Mg₂SnGeO₆ [C2/m, no. 12], m/n superlattice, m = 1, n = 1 / GW (G0W0@r2SCAN) / calculated band gap: 4.63 eV
TiCo [Pm-3m, no. 221] / PBEsol / electronic density of states near the Fermi level (within about 0.4 eV): 1.158 states/eV per atom / spin polarization near the Fermi level: 10.58 % / max. atomic spin moment ms: 0.772 μ_B
SrCaIr₂O₆ [Amm2, no. 38], m/n superlattice, m = 1, n = 1 / PBEsol / volume: 11.6 Å³/atom
MoBO₄ [I-4, no. 82] / rSCAN (remark: doubtful: it includes the strain energy of another functional's geometry) / formation energy per atom: -2.13 eV atom⁻¹
TlAlPAs [Pmm2] / HSEsol / calculated band gap: 0.68 eV
Mg₂Cd₂CoCu₃ [P4mm, no. 99], m/n superlattice, m = 1, n = 1 / PET-OMat-S (machine-learned potential) / isotropic shear modulus μ (Hill approximation): 28.62 GPa / VRH Young's modulus: 76.76 GPa / max. Γ phonon freq. (computed cell): 288.0 1/cm / polycrystalline Poisson's ratio ν (Hill average): 0.341 / longitudinal acoustic velocity (polycrystalline average): 4.121 km s⁻¹ / aggregate shear-wave velocity VS: 2.023 km s⁻¹
Nb₃S [Pm-3n, no. 223] / LDA (VWN) / electronic density of states near the Fermi level (within about 0.4 eV): 0.569 states/eV per atom
La₂AgAuO₄ [P-1, no. 2], m/n superlattice, m = 1, n = 1 / SevenNet-0+D3(BJ) (machine-learned potential) / bulk modulus: 96 GPa
Mn₂Ga₂Se₅, two-dimensional structure, bilayer, 180° twist, Se above subsurface Se / LDA / electronic density of states near the Fermi level (within about 0.2 eV): 0.311 states/eV per atom / max. atomic spin moment ms: 4.072 μ_B
Na₂RhSbSe₄ [P2/m, no. 10], m/n superlattice, m = 1, n = 1 / BEEF-vdW / volume: 23.9 Å³/atom
La₂Rh₄Si₄ON [P4/mmm, no. 123], m/n superlattice, m = 1, n = 1 / PBEsol / calculated band gap: 0.00 eV
Ti₂Ni₂SiGe [P2₁/m, no. 11], m/n superlattice, m = 2, n = 2 / LDA (remark: doubtful: it includes the strain energy of another functional's geometry) / formation energy per atom: -0.83 eV atom⁻¹
RuCo [Pmma, no. 51] / PET-OMat-S (machine-learned potential) / formation energy per atom: 0.10 eV atom⁻¹
CsRbCu₂SSe [Amm2, no. 38], m/n superlattice, m = 1, n = 1 / PBEsol / average electron effective mass: 0.36 m0
Sc₂RuLi [Fm-3m, no. 225] / HSE06 / formation energy per atom: -0.42 eV atom⁻¹
Ag2AlGaS4 [P3m1], 1 + 1 superlattice / PET-OMat-S (machine-learned potential) / volume: 19.1 Å³/atom
SrLi₂O₂ [I4₁/amd, no. 141] / PBEsol / average electron effective mass: 0.44 m0
MnWP₂ [P6₃/mmc, no. 194] / WC / net magnetic moment μ: 0.38 μB/atom
Dy₂VAsO₈ [I-4m2, no. 119], m/n superlattice, m = 1, n = 1 / PBEsol+U / average electron effective mass: 1.83 m0
Ti8CoIr [P21/m], 2 + 2 superlattice / r2SCAN / volume: 15.7 Å³/atom
FeRuNi₂Au₄ [P4mm, no. 99], m/n superlattice, m = 1, n = 1 / r2SCAN (remark: doubtful: the cells may be in different spin or electronic states, so their differences needn't come from the stated change) / electronic density of states near the Fermi level (within about 0.4 eV): 0.678 states/eV per atom
MgAl₂Se₂S₂ [P-4, no. 81], m/n superlattice, m = 2, n = 2 / PET-OMAD-S (machine-learned potential) / bulk modulus: 37 GPa
InS [Pnnm] / vdW-DF3-opt1 (remark: doubtful: it relaxed to a cell whose proportions differ from the given one's by over 8%) / average electron effective mass: 0.24 m0 [experiment: electron mass = 0.4 m_e (orthorhombic)]
MnFeB [P4/mbm, no. 127], m/n superlattice, m = 1, n = 1 / PBEsol / formation energy per atom: -0.41 eV atom⁻¹
CaHgGe [P6₃/mmc, no. 194] / PBEsol / volume: 23.7 Å³/atom
cubic perovskite YAlO₃ / HSE06 / mass density: 5.482 g/cm³ / mean nearest-neighbour distance: 1.990 Å / unit cell dimension a: 3.675 Å / mean separation ⟨d⟩ between yttrium and its 12 closest neighbors: 2.599 Å [experiment: YAlO3 (Pnma): density = 5.37 g/cm³ (298 K, Ce-activated)]
Pb₃SnSe₂S₂ [Pmm2, no. 25], m/n superlattice, m = 2, n = 2 / WC / calculated band gap: 0.00 eV
Ge2SeTe, sheet, two layers, turned 180°, Se over Te / rev-vdW-DF2 / unit cell dimension a: 3.935 Å / mean nearest-neighbour distance: 2.689 Å / z_max − z_min of the atomic positions: 13.27 Å / centre-to-centre interlayer spacing: 7.963 Å
LaIr₂AsSi [I4mm, no. 107] / HSE06 / calculated band gap: 0.00 eV
PdRhAl₄ [P4/mmm, no. 123], m/n superlattice, m = 1, n = 1 / LDA / electronic density of states near the Fermi level (within about 0.4 eV): 0.448 states/eV per atom
RbKCdO₂ [I4mm, no. 107] / SCAN+rVV10 / calculated band gap: 1.96 eV
Hf₂Zr₂C [P4mm, no. 99], m/n superlattice, m = 2, n = 2 / vdW-DF-cx (remark: doubtful: it includes the strain energy of another functional's geometry) / formation energy per atom: -0.29 eV atom⁻¹